{"formula": "tetragonal lanthanum palladium nickel antimonide (La2PdNi4Sb3)", "sg": "P-4m2", "case": "neutral Vac_Sb (5-fold site), supercell of 30 atoms", "xc": "GGA-PBEsol", "DOS near EF (about ±0.4 eV) [states/eV per atom]": 0.723}
{"formula": "tetragonal lanthanum yttrium rhodium antimonide (La2YRh4Sb3)", "sg": "P-4m2", "case": "neutral Y_Rh (site 2 of 3), supercell of 30 atoms", "xc": "r²SCAN", "DOS near EF (about ±0.4 eV) [states/eV per atom]": 0.565}